{"compound": "Ta3Si2", "space_group": "P4/mbm", "method": "r2SCAN+rVV10", "V/N [Å3/atom]": 16}
{"compound": "SnGe4Te5", "space_group": "R3m", "method": "HSE06+D3", "V/N [Å3/atom]": 28}
{"compound": "TaRh2GaGe4", "space_group": "P-4n2", "method": "PBEsol", "V/N [Å3/atom]": 16}
{"compound": "Bi25FeO39", "space_group": "P1", "method": "r2SCAN+U", "V/N [Å3/atom]": 17}